First-principles data

Calculations on a Mo atom (bonded to 4 N) of intact adsorbed Mo(NtBu)2(NMe2)2 on amorphous SiO2 with 4.1 F per nm² (coverage 0.69 per nm²) with r²SCAN ΔSCF on r²SCAN+rVV10 geometries (remark: its lab check passed, but had no case like this; one small patch, and a learned potential made the glass; the surface is metastable, as it has a lower form; its calibration, in a metal, may not carry over; less sure for a transition metal in a compound) yield a Mo 3d5/2 binding energy (referenced to the vacuum level of the adsorbate-free surface, calibrated to one measured line) of 236.25 eV. Calculations on a surface Mo atom (bonded to H and 10 Mo, and to Si of the adsorbate; level with the adsorbate-free surface's top heavy atom; one of 2 alike) beside intact adsorbed SiH2(NEt2)2 on bare Mo(110) (coverage 0.65 per nm²) with RPBE ΔSCF on r²SCAN+rVV10 geometries (remark: its lab check passed, but had no case like this; at best metastable, as a reacted form is lower) yield a Mo 3d5/2 binding energy (referenced to the Fermi level, calibrated to one measured line) of 227.56 eV and an EB(Mo 3d5/2) − EB(substrate Mo 3d5/2) of -0.34 eV.